DFT results

Q: What does r2SCAN+rVV10 give for Y4BiTeSe2 in P2/m?
A: The real part of the relative permittivity at 633 nm is 0.66 and the imaginary part of the dielectric function at 633 nm is 7.1.

Q: What does r2SCAN+rVV10 give for RbLi2ScSb2 in P-3m1?
A: The E(VB) − E(VB−1) is 0.02 eV.